{"formula": "Zr₈C₃N₂", "sg": "C2/m, No. 12", "case": "neutral vacancy on the C sublattice (VC) (site 1 of 2), 26-atom cell, μi = μi(pure element)", "xc": "DFT (PBEsol)", "formation enthalpy [eV]": 2.39}
{"formula": "Sr₆Sn₂O", "sg": "P2₁/c, No. 14", "case": "neutral Sr on the Sn site (SrSn), periodic cell with 36 atoms", "xc": "hybrid DFT (HSE06)", "remark": "doubtful: the moment doesn't fit the electron count, so bands are partly filled on this k-mesh", "theoretical energy gap between occupied and unoccupied states [eV]": 0.000, "total spin magnetic moment of the cell [μB]": 3.5, "largest local spin magnetic moment μ_spin [μB]": 0.491}
{"formula": "rock-salt gallium nitride", "sg": "Fm3̄m, No. 225", "case": "Cr atom occupying a Ga lattice site (CrGa), 1 in every 27 substituted", "xc": "DFT (PBEsol)", "energy of substitution [eV]": -0.50}
{"formula": "Ti₃SnC", "sg": "Pm3̄m, No. 221", "xc": "DFT (LDA)", "atomic volume [Å^3/atom]": 14.4}
{"formula": "C15 NbCr₂", "case": "Ir atom occupying a Cr lattice site (IrCr), 1 in every 16 substituted", "xc": "vdW-DF2", "D(E) averaged from about 0.4 eV below to about 0.4 eV above EF [states/eV per atom]": 1.298}
{"formula": "BaAg₂GeSe₂S₂", "sg": "Fmm2, No. 42", "xc": "SevenNet-l3i5 (machine-learned potential)", "remark": "doubtful: the cell and its end members may not have kept one structure", "mixing energy relative to BaAg₂GeS₄ and BaAg₂GeSe₄ in the I4̄2m structure [meV atom⁻¹]": 7.171}
{"formula": "Sc₅As₄Se", "sg": "Immm, No. 71", "case": "neutral vacancy on the Sc sublattice (VSc) (site 2 of 3), periodic cell with 30 atoms", "xc": "DFT (r2SCAN)", "average outward displacement of the defect's nearest neighbors [Å]": 0.018, "maximum host-atom displacement [Å]": 0.055}
{"formula": "(100) GaAl₂As₃ surface", "sg": "Pmn2₁, No. 31", "case": "12.1-Å-thick slab", "xc": "hybrid DFT (HSE06)", "theoretical smallest direct gap [eV]": 1.952}
{"formula": "WPt2", "sg": "Immm", "xc": "LAK", "D(E) averaged from about 0.4 eV below to about 0.4 eV above EF [states/eV per atom]": 0.502}
{"formula": "Ta₄NbCN₄", "sg": "P3m1, No. 156", "case": "Mo atom occupying a Nb lattice site (MoNb), 1 in every 4 substituted", "xc": "hybrid DFT (HSE06)", "remark": "doubtful: it includes the strain energy of another functional's geometry", "energy of substitution [eV]": 0.42}
{"formula": "Sn2Ge3Si7", "sg": "Cm", "xc": "hybrid DFT (HSE06)", "theoretical largest energy gap near the Fermi level [eV]": 0.774, "theoretical energy gap between occupied and unoccupied states [eV]": 0.774}
{"formula": "(001) RuNi₄ surface", "sg": "Immm, No. 71", "case": "12.4-Å-thick slab", "xc": "DFT (PBEsol)", "D(E) averaged from about 0.2 eV below to about 0.2 eV above EF [states/eV per atom]": 1.403}
{"formula": "(112̄0) Sc₃S₂ surface", "sg": "R3̄m, No. 166", "case": "5.3-Å-thick slab", "xc": "HISS", "remark": "doubtful: it includes the strain energy of another functional's geometry", "surface energy σ [J m-2]": 1.22}
{"formula": "(110) MoNi₂Zn surface", "sg": "P4/mmm, No. 123", "case": "7.4-Å-thick slab", "xc": "DFT (PBEsol)", "D(E) averaged from about 0.2 eV below to about 0.2 eV above EF [states/eV per atom]": 0.721}
{"formula": "La3YO6", "sg": "R-3", "xc": "HISS", "theoretical largest energy gap near the Fermi level [eV]": 6.087, "theoretical energy gap between occupied and unoccupied states [eV]": 6.087}
{"formula": "TiNbAl₂", "sg": "P4/mmm, No. 123", "xc": "DFT (LDA)", "D(E) averaged from about 0.4 eV below to about 0.4 eV above EF [states/eV per atom]": 0.638}
{"formula": "(100) YNi₄Sb₂ surface", "sg": "P4₂/mnm, No. 136", "case": "7.4-Å-thick slab", "xc": "PET-OMat-S (machine-learned potential)", "surface energy σ [J m-2]": 1.19}
{"formula": "GaAl₅P₃As₃", "sg": "Pm, No. 6", "case": "neutral H interstitial (Hᵢ), 24-atom cell, μi = μi(pure element)", "xc": "vdW-DF-C09", "remark": "doubtful: it includes the strain energy of another functional's geometry", "formation enthalpy [eV]": 1.71}
{"formula": "Rb₃RhH₆", "sg": "Fm3̄m, No. 225", "case": "Ba atom occupying a Rb lattice site (BaRb) (6-fold site), 1 in every 12 substituted", "xc": "PET-OMat-S (machine-learned potential)", "energy of substitution [eV]": 0.52}
{"formula": "(100) BaInAs surface", "sg": "Pnma, No. 62", "case": "7.8-Å-thick slab", "xc": "PET-OMat-S (machine-learned potential)", "surface energy σ [J m-2]": 0.59}
{"formula": "ZnAlSbTe", "sg": "R3m, No. 160", "xc": "PET-OMAD-S (machine-learned potential)", "bulk elastic modulus [GPa]": 49}
{"formula": "Sc2CrPt9", "sg": "P4/mmm", "xc": "PBEsol+DMFT", "largest long-lived d-shell local moment in the paramagnetic state [μB]": 3.777, "highest instantaneous on-site magnetic moment of the d electrons [μB]": 3.970}
{"formula": "Ti6CoGa2", "sg": "P-62m", "case": "neutral H interstitial, 27-atom cell, from the pure elements", "xc": "DFT (r2SCAN)", "formation enthalpy [eV]": -0.69}
{"formula": "CaIrGaSn", "sg": "Cmc2₁, No. 36", "case": "Bi atom occupying a Sn lattice site (BiSn), 1 in every 8 substituted", "xc": "hybrid DFT (HSE06)", "D(E) averaged from about 0.4 eV below to about 0.4 eV above EF [states/eV per atom]": 0.353}
{"formula": "Sc2Pd5Al", "sg": "Pbam", "case": "W substituting for Sc, 1 in 8", "xc": "hybrid DFT (HSE06)", "energy of substitution [eV]": 5.08}
{"formula": "Th3NpO4Se4", "sg": "I4mm", "xc": "MACE-MPA-0 (machine-learned potential)", "shear sound speed (polycrystalline) [km/s]": 2.206, "Debye temperature ΘD from the average sound velocity [K]": 276.3}
{"formula": "Pb4Cd3SnSe8", "sg": "Pm", "case": "neutral Sn interstitial, 32-atom cell", "xc": "DFT (r2SCAN)", "remark": "doubtful: a label or description may not fit the structure that was computed", "maximum host-atom displacement [Å]": 3.875}
{"formula": "rock-salt YP", "sg": "Fm-3m", "case": "neutral H interstitial, 32-atom cell, Y-rich", "xc": "DFT (PBEsol)", "formation enthalpy [eV]": 0.41}
{"formula": "Sc₂Se₃ (scandium(III) selenide)", "sg": "P2₁/m, No. 11", "case": "(010) surface plane, 7.6-Å-thick slab", "xc": "DFT (PBEsol)", "VBM depth below vacuum [eV]": 5.93}
{"formula": "(112̄0) CaAu₂Al surface", "sg": "R3̄m, No. 166", "case": "4.5-Å-thick slab", "xc": "hybrid DFT (HSE06)", "theoretical band gap [eV]": 0.00}
{"formula": "(010) Sc₂IrCoGa₄ surface", "sg": "Amm2, No. 38", "case": "8.1-Å-thick slab", "xc": "DFT (r2SCAN)", "D(E) averaged from about 0.2 eV below to about 0.2 eV above EF [states/eV per atom]": 0.656}
{"formula": "VSiSb", "sg": "P4/nmm", "case": "(100) surface, 7.0 Å film", "xc": "r2SCAN+rVV10", "surface energy σ [J m-2]": 1.72}